Crystal	Space group	Method	Atomic volume [Å^3/atom]
RbCrF3	P3121	r2SCAN meta-GGA	15.1